Computed values

Calculations on CNC(CH₃)NC/Ni(111) with rev-vdW-DF2 yield a shortest C-Ni distance (adsorbate C, surface Ni) of 1.89 Å, a longest C-N bond length in the adsorbate of 1.34 Å, an adsorbate C–C bond length of 1.49 Å and a longest C-H bond length in the adsorbate of 1.10 Å.